First-principles data

1. CoMoNb2 (P4/mmm): GGA-PBEsol electronic density of states near the Fermi level (within about 0.2 eV) 0.928 states/eV per atom, ⟨vF⟩ 3.044 10⁵ m/s, largest atomic spin magnetic moment 0.000 μB
2. Cs2CaF4 (I4/mmm), (001) surface, 22.1 Å film: GGA-PBEsol electron affinity 0.57 eV
3. Ce2Fe12Co5 (R-3m), neutral Ce-on-Co antisite (10-fold site), 38-atom cell: GGA-PBEsol (remark: doubtful) electronic density of states near the Fermi level (within about 0.4 eV) 1.363 states/eV per atom, spin polarization around the Fermi energy -28.09 %, M_tot per cell 56.52 μB, largest atomic spin magnetic moment 2.177 μB
4. Y3PSb2 (I4/mmm), (100) facet, d_slab = 6.3 Å: DFT-LDA calculated electronic band gap 0.00 eV
5. MgCa3O4 (Pmmm), nitrogen-for-oxygen substitution (NO) (site 2 of 3), sublattice concentration 1/16: HSE calculated E_gap (HOMO-LUMO) 2.364 eV, M_tot per cell 1 μB, largest atomic spin magnetic moment 0.802 μB
6. AgAuPt2Sc4 (R-3m), neutral hydrogen at an interstitial site (H_i), 32-atom cell, chemical potentials of the pure elements: r²SCAN defect formation energy -0.01 eV
7. Zr4C3P (P63/mmc): HSEsol electronic density of states near the Fermi level (within about 0.4 eV) 0.159 states/eV per atom
8. Zr5Ru (C2/m): optB88-vdW (remark: doubtful: it includes the strain energy of another functional's geometry) E_form -0.21 eV/atom